Simulation summary

We ran BLYP on the (100) surface of LaFeCN [P4/nmm] (7.2 Å film) and found that its work function φ is 2.12 eV. When AuCo$_{2}$Zr$_{2}$ [No. 127] is calculated with r2SCAN+rVV10 (remark: doubtful: it includes the strain energy of another functional's geometry), the E$_{f}$ is -0.34 eV per atom.